Calculated properties

Compound & Case & Functional & Result \\
\hline
1,3-dimethylimidazol-2-ylidene adsorbed on bare W(110) & coverage 0.88 per nm², intact & rev-vdW-DF2 & shortest bond from adsorbate C to surface W 2.12 Å \\
wurtzite CoO(0001) with 5.7 bridging OH per nm² (a model of cobalt's native oxide) & reaction O-H* + Hf(NEtMe)4 → O-Hf(NEtMe)3* + HNEtMe (Hf(NEtMe)4 = tetrakis(ethylmethylamido)hafnium), 1.40 nm² cell & r2SCAN+rVV10 & partial charge of the reacting H atom at the transition state from Bader analysis 0.56 e; partial charge of the reacting Hf atom at the transition state from Bader analysis 2.57 e; partial charge of the reacting N atom at the transition state from Bader analysis -1.23 e \\